According to r2SCAN, Li4CoO4 [Cmcm, no. 63] has a mass per unit volume of 2.89 g/cc, a decomposition energy ΔEd (compound minus competing phases) of 55 meV/atom and a cohesive energy of 4.26 eV/atom.

At the r2SCAN level, FeCl3 [C2/m, no. 12] shows a mass per unit volume of 2.66 g/cc, a decomposition energy ΔEd (compound minus competing phases) of 36 meV/atom and a cohesive energy of 3.20 eV/atom. As measured, FeCl3 (R-3) has a cohesive energy of 1180.8 kJ/mol, or 3.0595 eV per atom (standard enthalpy of atomisation at 298 K). As measured, FeCl3 (molysite, R-3) has a density of 2.9 g/cm³ (measured specific gravity).

According to r²SCAN+rVV10, K3Sb2Cl9 [P321, no. 150] has a mass per unit volume of 2.62 g/cc, a decomposition energy ΔEd (compound minus competing phases) of 44 meV/atom and a cohesive energy of 3.04 eV/atom.

According to r2SCAN, Rb2Pt3O8 [C2/m, no. 12] has a mass per unit volume of 6.99 g/cc, a decomposition energy ΔEd (compound minus competing phases) of -2 meV/atom, a cohesive energy of 4.07 eV/atom and a density of states at the Fermi energy of 0.09 per eV per atom.

According to PBE, LiTaW3B5 [P-1] has a mass per unit volume of 12.69 g/cc, a cohesive energy of 7.04 eV/atom and a density of states at the Fermi energy of 0.24 per eV per atom.

According to r²SCAN+rVV10, CuBeS2 [I-42d] has a mass per unit volume of 3.61 g/cc, a decomposition energy ΔEd (compound minus competing phases) of 85 meV/atom, a cohesive energy of 4.22 eV/atom and a density of states at the Fermi energy of 0.63 per eV per atom.

According to r2SCAN, CoNi4In [F-43m, no. 216] has a mass per unit volume of 9.15 g/cc, a decomposition energy ΔEd (compound minus competing phases) of 173 meV/atom, a cohesive energy of 4.20 eV/atom and a density of states at the Fermi energy of 0.85 per eV per atom.

At the PBE level, Tb3Pd4Ge4 [Immm, no. 71] shows a mass per unit volume of 9.44 g/cc, a decomposition energy ΔEd (compound minus competing phases) of -1 meV/atom and a density of states at the Fermi energy of 0.66 per eV per atom.

According to PBE, Sc3TiAs2 [P4/mmm, no. 123] has a mass per unit volume of 4.87 g/cc, a decomposition energy ΔEd (compound minus competing phases) of 31 meV/atom, a cohesive energy of 4.89 eV/atom and a density of states at the Fermi energy of 1.22 per eV per atom.

At the r²SCAN+rVV10 level, PbIF [I4/mmm, no. 139] shows a mass per unit volume of 6.54 g/cc, a decomposition energy ΔEd (compound minus competing phases) of 27 meV/atom and a cohesive energy of 3.47 eV/atom.

According to r2SCAN, LiCrHfO4 [Imma] has a mass per unit volume of 6.33 g/cc, a decomposition energy ΔEd (compound minus competing phases) of 92 meV/atom and a cohesive energy of 6.18 eV/atom.

At the r²SCAN+U level, elpasolite K2NaCoF6 (without spin polarization) shows a mass per unit volume of 3.41 g/cc.

At the r2SCAN level, AlSiP3 [Pnma] shows a mass per unit volume of 2.65 g/cc, a decomposition energy ΔEd (compound minus competing phases) of 76 meV/atom and a cohesive energy of 4.00 eV/atom.

At the PBE level, Al3CrO6 [R32, no. 155] shows a mass per unit volume of 4.21 g/cc, a decomposition energy ΔEd (compound minus competing phases) of 21 meV/atom and a cohesive energy of 6.02 eV/atom.

According to r2SCAN, Th3Pd5-type Er3Si5 has a mass per unit volume of 7.01 g/cc, a decomposition energy ΔEd (compound minus competing phases) of 10 meV/atom and a density of states at the Fermi energy of 0.31 per eV per atom.

At the r2SCAN level, BeTiN2 [P3m1, no. 156] shows a mass per unit volume of 3.99 g/cc and a cohesive energy of 5.94 eV/atom.

According to r2SCAN, Na2FeAgAs2 [P-4m2, no. 115] has a mass per unit volume of 4.87 g/cc, a decomposition energy ΔEd (compound minus competing phases) of 46 meV/atom and a cohesive energy of 2.90 eV/atom.

At the r2SCAN level, KCuCdS2 [I-4m2, no. 119] shows a mass per unit volume of 4.16 g/cc, a decomposition energy ΔEd (compound minus competing phases) of 75 meV/atom and a cohesive energy of 3.13 eV/atom.

At the PBE level, BaSrAuSb [F-43m, no. 216] shows a mass per unit volume of 6.76 g/cc, a decomposition energy ΔEd (compound minus competing phases) of 10 meV/atom and a cohesive energy of 3.25 eV/atom.

According to r2SCAN, LiFe6Ge6 [P6/mmm, no. 191] has a mass per unit volume of 7.31 g/cc, a decomposition energy ΔEd (compound minus competing phases) of 3 meV/atom, a cohesive energy of 4.16 eV/atom and a density of states at the Fermi energy of 0.41 per eV per atom. Experiment gives LiFe6Ge6 (hexagonal, P6/mmm) a density of 7.21 g/cm³ (directly measured, not X-ray density).

At the r²SCAN+rVV10 level, CoRuP [Pnma] shows a mass per unit volume of 9.18 g/cc, a cohesive energy of 5.59 eV/atom and a density of states at the Fermi energy of 0.518 per eV per atom.

According to PBE, SrPbHf2O6 [Pmn21] has a mass per unit volume of 8.80 g/cc, a decomposition energy ΔEd (compound minus competing phases) of 6 meV/atom and a cohesive energy of 6.53 eV/atom.

At the r2SCAN level, Co4Be3P [I4/mmm] shows a mass per unit volume of 6.98 g/cc, a decomposition energy ΔEd (compound minus competing phases) of -24 meV/atom, a cohesive energy of 4.60 eV/atom and a density of states at the Fermi energy of 0.19 per eV per atom.

According to r2SCAN, Cd5(BO3)3Cl [Cm, no. 8] has a mass per unit volume of 5.66 g/cc, a decomposition energy ΔEd (compound minus competing phases) of 4 meV/atom and a cohesive energy of 4.69 eV/atom.